DFT results

Compound, Symmetry, System, Method, "Calculated direct gap Eg,dir [eV]"
B2O3, R-3c, +2% biaxial strain in the (0001) plane, r²SCAN, 5.600